Formula	Symmetry	Functional	Remark	Result
SrThF6	Fm-3m	optB86b-vdW	doubtful: it includes the strain energy of another functional's geometry	formation energy -4.09 eV atom⁻¹
Ca2Sn3As	Cm, monoclinic	SevenNet-l3i5 (machine-learned potential)	-	K_0 38 GPa